First-principles data

## Pd at the coincidence interface of Mo(110) with O-terminated α-quartz SiO2(0001), substituting for Mo 0.6 Å from the interface plane, one solute atom per 1.19 nm², matched at 17:6 surface cells, rotated by 4.7°, SiO2 strained by -0.9% and -4.3%
DFT (r2SCAN) results
remark: not checked against measurements; an idealized interface, with no sites tried inside the SiO2; the partner has distorted
energy change on moving the solute from a substitutional site in bulk Mo to the segregation site: -0.94 eV

## SiMe3Cl adsorbed on GaN(0001), with three Cl for every four top Ga atoms, coverage 0.95 per nm², intact
r2SCAN+rVV10 results
remark: the slab has an unscreened polarization field
minimum nonbonded Cl(ads)···Cl(surf) distance: 3.56 Å

## RuSi (#221), La substitutional on Si (LaSi), rich limits set by the pure elements or spontaneous vacancies, ignoring other compounds
DFT (r2SCAN) results
remark: not checked against measurements
heat of solution of bulk lanthanum at the Ru-rich limit: 3.01 eV
heat of solution of bulk lanthanum at the Si-rich limit: 3.28 eV

## pristine (100) facet of Cu, ordered monolayer of the alcohol C18H38O (R-OH → RO* + ½ H2, R = octadecyl)
r2SCAN+rVV10 on rev-vdW-DF2 geometries results
remark: this kind of calculation missed its lab check
packing density with the lowest energy per molecule among 3.94, 4.51 and 5.26: 5.26 molecules/nm²

## reaction TaCp(NH)(CO)* → TaCp(NH)* + CO* on N-terminated ε-TaN(10-11)
rev-vdW-DF2 results
remark: this method puts whole depositions too far uphill
reaction energy with each species adsorbed separately: 0.47 eV

## reaction Ru(CH3)Cp(CO)2* → Ru(CH3)Cp(CO)* + CO* on Ru(0001) precovered with 10.1 O per nm², 1.59 nm² cell
harmonic transition-state theory on r2SCAN+rVV10//rev-vdW-DF2 results
remark: the same calculation in rev-vdW-DF2 missed its lab check on clean surfaces' barriers; may be too fast, as any rise to the separated fragments isn't counted
log10 k_fwd (s⁻¹) at 200 °C: 11.6
log10 k_fwd (s⁻¹) at 300 °C: 11.9
log10 k_fwd (s⁻¹) at 400 °C: 12.2
log₁₀ of the reaction probability per gas-surface collision at 300 °C, without blocking by the layer: 0.0

## hydroxylated α-cristobalite SiO₂(101) (single silanols, 4.9 OH/nm²), band of the wag of CH2 bonded to two C (mixed with the C-C stretch of CH bonded to two C and Ru; bend of CH bonded to two C and Ru; one mode per cell) at the reacting site before the step O-Ru(EtCp)* + N2H4 → O-Ru(NHNH2)* + EtCpH (earlier: Ru(EtCp)(dmpd) binds at O-H and loses dmpd as Hdmpd; dmpd = 2,4-dimethylpentadienyl), 1.6 nm² cell
DFT (PBEsol) results
remark: not checked against measurements; another conformer than in r2SCAN+rVV10; rough, from few k-points
integrated IR absorption intensity per cell, summed over both in-plane polarisations: 9.2 km/mol

## bond-breaking step N₂H₄* → NH₂NH* + H* on iodine-precovered molybdenum (321), 6.3 I nm⁻², 1.11 nm² cell
rev-vdW-DF2 results
remark: not checked against measurements
reaction energy with each species adsorbed separately: -0.79 eV